Calculated properties

Si₅C (space group #44), P = 1.5 GPa by PBEsol => lattice constant a 3.516 angstrom, b 10.77 angstrom, c 5.066 angstrom, theoretical density 2.640 g/cm^3, nearest-neighbor distance averaged over all atoms 2.049 angstrom, shortest bond length from Si to its first coordination sphere 1.896 angstrom
rhombohedral TiBaO₃ (space group #160), P = 10 GPa by r2SCAN (remark: doubtful: two programs disagree under PBEsol) => calculated bandgap energy 2.31 eV; vs observed: TiBaO3 (P4mm): band gap = 3.3 eV (n-type)
PbTl₂I₂Cl₂ (space group #8) by AM05 => average electron effective mass 0.62 mₑ
Sr₂P₂O₂S₃ (space group #12) by MACE-MPA-0+D3(BJ) (machine-learned potential) (remark: without LO-TO splitting) => highest Γ-point phonon frequency 868 cm-1